DFT results

Within DFT-r2SCAN, layered hexagonal (held flat) AlN with O on 6.25% of anion sites and compensating vacancies on 2.08% of cation sites (clamped to the wurtzite phase's (0001) plane at 0% biaxial strain, Al47N45O3 cell) (remark: not checked against measurements) is found to have an energy relative to the wurtzite film of 409.4 meV per formula unit.
layered hexagonal (held flat) ZnO with Cd on 8.33% of the cation sites (clamped to the wurtzite phase's (0001) plane at -1% biaxial strain, one quasi-random Zn44Cd4O48 cell) was studied in DFT (LDA) (remark: not checked against measurements), where its energy relative to the wurtzite film equals 313.1 meV per formula unit.